Calculated properties

[PET-MAD-S 1.6 (machine-learned potential)] rhombohedral germanium monotelluride, antimony on the tellurium site (SbTe), (0001)-oriented, in-plane biaxial strain of +1%, 1 of 16 sites doped: energy of substitution = 0.56 eV